Computed values

With ωB97M-V//ωB97X-D3(BJ), we obtain for the gas-phase dissociation COS⁺ → CS⁺ + O (remark: not checked against measurements) a ΔE_diss(0 K) of 7.37 eV.
With ωB97M-V//ωB97X-D3(BJ), we obtain for the CF3 + CHF2⁺ product channel in the gas-phase dissociation of C2HF5⁺ (parent molecule: pentafluoroethane) (remark: not checked against measurements) a ΔE_diss(0 K) of 0.84 eV.
Calculations on the gas-phase release of a singly charged bromine cation from RuOBr3⁺ to form RuOBr2 with ωB97M-V//ωB97X-D3(BJ) (remark: not checked against measurements; a ground state's spin is unsure) yield a ΔE_diss(0 K) of 3.83 eV.
With ωB97M-V//ωB97X-D3(BJ), we obtain for the gas-phase dissociation dmp⁺ (rearranged) → CH2NMe2 + C2H4⁺ (parent molecule: 3-dimethylaminopropyl radical) (remark: not checked against measurements) a ΔE_diss(0 K) of 5.89 eV.
Calculations on the reaction MnI(CO)2⁺(g) → Mn(CO)2⁺(g) + I(g) with ωB97M-V//ωB97X-D3(BJ) (remark: not checked against measurements) yield a ΔE_diss(0 K) of 2.47 eV.
Calculations on the gas-phase dissociation SnMe2(vinyl)⁺ → SnMe(vinyl)⁺ + CH3 with ωB97M-V//ωB97X-D3(BJ) (remark: not checked against measurements) yield a ΔE_diss(0 K) of 3.03 eV.
Calculations on the GaCl2 + NH3⁺ product channel in the gas-phase dissociation of GaCl2(NH3)⁺ with ωB97M-V//ωB97X-D3(BJ) (remark: not checked against measurements) yield a ΔE_diss(0 K) of 4.39 eV.
With ωB97M-V//ωB97X-D3(BJ), we obtain for loss of a neutral I atom from gaseous AuI⁻ to give Au⁻ (remark: not checked against measurements; includes a large, rough spin-orbit shift) a ΔE_diss(0 K) of 2.37 eV.
With ωB97M-V//ωB97X-D3(BJ), we obtain for the gas-phase dissociation Rh(hfac)(C2H4)⁻ → Rh(hfac)⁻ + C2H4 (hfac: hexafluoroacetylacetonato) (remark: not checked against measurements; spin-contaminated) a ΔE_diss(0 K) of 1.95 eV.
Calculations on the gas-phase dissociation LaMe2(OH)⁻ → LaMe2 + OH⁻ with ωB97M-V//ωB97X-D3(BJ) (remark: not checked against measurements) yield a ΔE_diss(0 K) of 4.18 eV.
With ωB97M-V//ωB97X-D3(BJ), we obtain for the dissociation of HfCl2(NH3)⁻ into HfCl(NH3) and Cl⁻ in the gas phase (remark: not checked against measurements) a ΔE_diss(0 K) of 1.95 eV.
Calculations on the gas-phase dissociation Hf(NMe2)2(OH)2⁺ → Hf(NMe2)(OH)2 + NMe2⁺ with ωB97M-V//ωB97X-D3(BJ) (remark: not checked against measurements; a ground state's spin is unsure; the ion is taken intact, though it has a lower isomer) yield a ΔE_diss(0 K) of 5.67 eV.
With ωB97M-V//ωB97X-D3(BJ), we obtain for the gas-phase dissociation WOI2⁻ → WOI⁻ + I (remark: not checked against measurements; a ground state's spin is unsure) a ΔE_diss(0 K) of 3.44 eV.
Calculations on the dissociation of SnF2Br⁻ into SnF2 and Br⁻ in the gas phase with ωB97M-V//ωB97X-D3(BJ) (remark: not checked against measurements) yield a ΔE_diss(0 K) of 1.85 eV.
With ωB97M-V//ωB97X-D3(BJ), we obtain for the gas-phase dissociation SiH2(PMe3)⁺ → SiH2 + PMe3⁺ (remark: not checked against measurements) a ΔE_diss(0 K) of 2.68 eV.
With ωB97M-V//ωB97X-D3(BJ), we obtain for rearranged RuO2I2⁺ → RuO2I⁺ + I (gas phase) (remark: not checked against measurements; includes a large, rough spin-orbit shift; a ground state's spin is unsure) a ΔE_diss(0 K) of 1.95 eV.
With ωB97M-V//ωB97X-D3(BJ), we obtain for the gas-phase dissociation LaMe2(OH)⁺ → LaMe2⁺ + OH (remark: not checked against measurements) a ΔE_diss(0 K) of 3.36 eV.
With ωB97M-V//ωB97X-D3(BJ), we obtain for the dissociation of SbO2⁻ into SbO and O⁻ in the gas phase (remark: not checked against measurements) a ΔE_diss(0 K) of 5.02 eV.
Calculations on the reaction CClBrI⁺(g) → CBrI⁺(g) + Cl(g) with ωB97M-V//ωB97X-D3(BJ) (remark: not checked against measurements) yield a ΔE_diss(0 K) of 3.82 eV.
Calculations on W(NH3)⁺ formation via neutral loss of CO from W(CO)(NH3)⁺ in the gas phase with ωB97M-V//ωB97X-D3(BJ) (remark: not checked against measurements) yield a ΔE_diss(0 K) of 1.68 eV.
With ωB97M-V//ωB97X-D3(BJ), we obtain for the gas-phase dissociation ScCl3(OMe2)⁻ → ScCl3⁻ + Me2O (remark: not checked against measurements) a ΔE_diss(0 K) of 0.26 eV.
With ωB97M-V//ωB97X-D3(BJ), we obtain for the gas-phase release of a singly charged hydrogen cation from IrHCl2⁺ to form IrCl2 (remark: not checked against measurements) a ΔE_diss(0 K) of 6.30 eV.
Calculations on the gas-phase dissociation MoCp(CO)2(NO)⁺ → MoCp(CO)2⁺ + NO with ωB97M-V//ωB97X-D3(BJ) (remark: not checked against measurements; far from the other functionals; the double hybrid and the other functionals disagree; a ground state's spin is unsure) yield a ΔE_diss(0 K) of 2.48 eV.
Calculations on the gas-phase dissociation Sn(NHMe)(NEtMe)⁻ → Sn(NHMe)⁻ + NEtMe with ωB97M-V//ωB97X-D3(BJ) (remark: not checked against measurements) yield a ΔE_diss(0 K) of 2.34 eV.